Formula, Symmetry, System, Method, Calculated E_gap [eV], experimental value
monoclinic KHO(010) slab, "P21/c, #14", t_film = 5.9 Å, r²SCAN+rVV10, 3.39, -
trigonal Na3InCl6(0001) slab, -, t_film = 6.2 Å, HSE06, 5.44, -
CaZnSbH, R3m, "(11-20) surface, 8.6 Å film", PBEsol+D3(BJ), 1.17, -
trigonal ordered In0.5Ga0.5S0.5Te0.5, "P-3m1, #164", -, LDA, 0.00, -
BaZn2Al5, Immm, "(100) surface, 10.6 Å film", HSE06, 0.00, -
alpha-cristobalite GeO2, -, -, TM, 3.73, "GeO2 (rutile, P42/mnm): band gap 4.68 eV"
tetragonal Cr-Pt compound CrPt5(110) slab, "P4/mmm, #123", t_film = 5.7 Å, PBEsol+DMFT, 0.00, -
rhombohedral silver iridium bromide (Ag2IrBr6), "R-3, #148", -, HSE06+D3(BJ), 0.00, -
orthorhombic TiGeO4, "Cmmm, #65", -, DD-r²SCANH, 3.29, -
tetragonal Ag-Zn compound AgZn4(101) slab, "I4/mmm, #139", t_film = 8.2 Å, HSE12, 0.00, -
Ca, -, "(0001) film, about 13 Å thick, with Cd for the outermost Ca", HSE06, 0.00, -
monoclinic CsAuTe2Se, "C2/c, #15", -, HSE06, 1.40, -